First-principles data

1. wurtzite AlN in P63mc, under biaxial strain of +0.5% in the (10-10) plane: GGA-PBEsol reciprocal of the direction-averaged inverse hole effective mass 0.646 m0
2. LuAlTa2O8 in P2: GGA-PBE reciprocal of the direction-averaged inverse hole effective mass 1.931 m0
3. Na2CsScF6 in I4/m: r²SCAN (remark: doubtful) reciprocal of the direction-averaged inverse hole effective mass 2.891 m0
4. Ga3AlAs4 in Pmm2, under biaxial strain of -2% in the (100) plane: GGA-PBEsol reciprocal of the direction-averaged inverse hole effective mass 0.130 m0, strain energy per atom 8.996 meV per atom, mean in-plane stress σ∥ (positive = tensile) -3.123 GPa
5. InGa2Al2P5 in Imm2, -3.6% (010) biaxial strain, out-of-plane dimension fixed: vdW-DF-cx reciprocal of the direction-averaged inverse hole effective mass 0.276 m0, strain energy per atom 35.65 meV per atom, mean in-plane stress σ∥ (positive = tensile) -7.832 GPa
6. HgZn4Se4Te in Imm2, under biaxial strain of +2.4% in the (001) plane: PBEsol+D3 reciprocal of the direction-averaged inverse hole effective mass 0.173 m0, strain energy per atom 4.712 meV per atom, mean in-plane stress σ∥ (positive = tensile) 1.241 GPa
7. AgAlO2 in P63/mmc: r²SCAN (remark: doubtful) reciprocal of the direction-averaged inverse hole effective mass 5.804 m0
8. Mg2SnGeO6 in R3: GGA-PBE (remark: doubtful) reciprocal of the direction-averaged inverse hole effective mass 1.924 m0
9. SnGe7S2Se6 in Pm, -0.8% biaxial strain in the (001) plane: GGA-PBEsol reciprocal of the direction-averaged inverse hole effective mass 0.456 m0
10. MoWS4 in P-6m2, under biaxial strain of -0.8% in the (0001) plane: GFN1-xTB (tight binding) (remark: doubtful: it relaxed to a cell whose proportions differ from the given one's by over 8%) reciprocal of the direction-averaged inverse hole effective mass 0.765 m0, strain energy per atom 1.474 meV per atom, mean in-plane stress σ∥ (positive = tensile) -1.747 GPa
11. LuYAl2O6 in P4/mmm: r2SCAN+rVV10 reciprocal of the direction-averaged inverse hole effective mass 0.757 m0
12. PF5 in P63/mmc, +6.75% shear, axes [1-100] and [0001]: PBEsol+D3(BJ) (remark: doubtful) reciprocal of the direction-averaged inverse hole effective mass 7.779 m0
13. GaAl2SbAs2 in I-4m2: r2SCAN+D3(BJ) reciprocal of the direction-averaged inverse hole effective mass 0.199 m0
14. Pb8S6SeTe in R-3m, -1% strain applied along the [0001] axis: SCAN (remark: doubtful) reciprocal of the direction-averaged inverse hole effective mass 0.134 m0
15. MgPbGe2N4 in Cm: GGA-PBE (remark: doubtful) reciprocal of the direction-averaged inverse hole effective mass 1.073 m0
16. PbCdTe2 in Pmn21: rev-vdW-DF2 (remark: doubtful) reciprocal of the direction-averaged inverse hole effective mass 0.371 m0